## BaCu2Pt3 (P6/mmm)
MACE-MPA-0 (machine-learned potential) results
volume per atom: 18.6 Å³ per atom

## Al2SbBi (I-42d)
HSE06 results
calculated bandgap energy: 1.22 eV

## Al2As3Ga (P3m1)
PET-OMat-S (machine-learned potential) results
lattice thermal conductivity (κxx + κyy + κzz)/3 at 300 K: 35.98 W/m·K
κL perpendicular to c at 300 K: 39.07 W/m·K
κL,c(300 K): 29.80 W/m·K
Tr(κL)/3 at 300 K with zero isotopic mass variance: 36.36 W/m·K

## ordered Ti2BiSb2.5As0.5 (Amm2)
r2SCAN results
remark: without LO-TO splitting
highest optical phonon frequency at Γ: 272 cm^-1

## TaAsO5 (P4/nmm)
PBEsol results
softest optical mode frequency at q = 0 (negative if unstable): -62.75 cm^-1
ε∞ (isotropic average): 4.413
static refractive index n(0) averaged over directions: 2.101
optical anisotropy Δn (ne − no): 0.063

## tetragonal YNbO4 (I41/a)
HSE06 results
calculated bandgap energy: 5.46 eV
expt.: YNbO4 (C2/c): optical gap 4.3 eV (luminescence excitation spectrum)

## InTa3 (Pm-3n)
HSE06 results
remark: doubtful: it includes the strain energy of another functional's geometry
ΔHf: 0.08 eV atom⁻¹

## MnSe2 (P63/mmc)
r²SCAN+SOC results
remark: not the ground state
magnetization M: 1.00 Bohr magnetons per atom
expt.: MnSe2 (P-3m1): saturation moment per atom 1.3 μB (monolayer, film, approximate, MBE-grown on GaSe-seeded GaAs)